Computed values

Q: What does r2SCAN give for an O atom (bonded to 2 Ga and 1 Zn; 2.70 Å from the defect) at interstitial H (charge -1; as H on metal; nearest metals Ga at 1.6 Å, Ga at 2.0 Å, Ga at 2.8 Å, Zn at 3.3 Å and In at 3.4 Å) in low-density a-InGaZnO4 model with ρ = 4.75 g·cm⁻³ (remark: not checked against measurements; a learned potential made the glass; usually not the lowest form at this charge; without the cell's charged background, about 0.2 eV higher per unit of positive charge; with the core hole its sign may differ)?
A: The O 1s XPS binding energy shift (initial-state approximation) referenced to the mean of all O sites in the defect-free film is -0.27 eV and the O 1s binding energy shift without final-state effects, relative to the same atom in the absence of the defect is -0.20 eV.